CuPt in Pmma by EAM (force field) (remark: doubtful: it relaxed to a cell whose proportions differ from the given one's by over 8%) => V/N 13 Å3/atom
PdS in P6_3/mmc, biaxial ε∥ = +1%, (0001) plane by r2SCAN => theoretical bandgap energy 0.0 eV; vs measured: unstrained PdS (P42/m): band gap = 1.6 eV
MgMnSi in P4/nmm, uniaxial strain ε = +2.4% along [001] by r2SCAN => density of states within about 0.2 eV of the Fermi energy 0.513 states/eV per atom, spin polarization P close to the Fermi level -24.92 %, largest on-site spin moment 2.650 Bohr magnetons
Cs2NiTeO6 in P-3m1 by r2SCAN => C33 239.5 GPa, C44 7.30 GPa, Poisson's ratio from the Hill-averaged bulk and shear moduli 0.299